Calculated properties

r2SCAN with HSE06 band edges run on AlInO₄Zn in Cmcm, No. 63, N-on-O substitution (N_O), site 8g at 0.24 0.51 0.25 finished: ZPL energy for electron capture by the 0 charge state = 1.87 eV, reorganisation energy λ for electron capture by a centre of charge 0 = 0.98 eV, avg. phonon energy (e⁻ capture at q = 0) = 58 meV, Huang–Rhys factor (lower bound) for electron capture in the 0 charge state = 16.9, classical barrier for electron capture by multiphonon emission at a center of charge 0 = 0.20 eV, luminescence peak if a centre of charge 0 captures an electron radiatively = 0.88 eV
r2SCAN+rVV10 with HSE06 band edges run on Se₂Si in P2₁/c, No. 14, antisite Se on the Si sublattice (Se_Si), site 4e at 0.12 0.06 0.12 (remark: further charges may be stable) finished: zero-phonon line (ZPL) for hole capture at q = -1 = 2.01 eV, lattice relaxation energy for hole capture by the -1 charge state = 0.76 eV, mean phonon energy of the q → q + 1 hole-capture transition with q = -1 = 17 meV, lower bound on the Huang–Rhys factor S for hole capture in charge state -1 = 44.9, classical activation energy for non-radiative capture of a hole by the defect with charge -1 = 0.52 eV, luminescence peak if a centre of charge -1 captures a hole radiatively = 1.25 eV
r2SCAN+rVV10 run on C₁₂H₈FeN₁₀(201̄) slab in C2/m, No. 12, H-terminated, with H (out of NH), C, C (out of CH), H, half a plane of C, C, H (out of CH), N, N, N (out of NH), 2 C, 2 N and Fe beneath finished: surface energy = 0.20 J m-2
r2SCAN+rVV10 with HSE06 band edges run on GaS in R3̄m, No. 166, Cl-on-S substitution (Cl_S), in the growth that favours it most finished: defect formation energy with EF halfway between the VBM and CBM = 1.11 eV
r²SCAN run on Ag₂GeS₃(010) slab in Cmc2₁, No. 36, Ag₂S-terminated, with Ge beneath, from the bulk band edges finished: electron affinity (EA) = 4.81 eV
r2SCAN+rVV10 run on ordered Ba₀.₅Ca₀.₅AgAs(0001) slab in P3̄m1, No. 164, terminated by half a plane of Ba, with As beneath (remark: The ionisation energy lies outside the usual range, so it may be wrong) finished: vertical relaxation of surface barium (negative towards the centre of the slab) = -0.39 Å
r2SCAN+rVV10 with HSE06 band edges run on DyNaSe₂ in R3̄m, No. 166, N-on-Se substitution (N_Se) (remark: further charges may be stable) finished: N_unpaired (q = 0) = 1, N_unpaired (q = -1) = 0.00
r²SCAN run on ordered TiGe₀.₅Si₁.₅ in C222₁, No. 20, neutral Ge-site vacancy (V_Ge), Ge-rich (remark: ends as Si on Ge's site beside a vacancy of Si) finished: E_form = 1.95 eV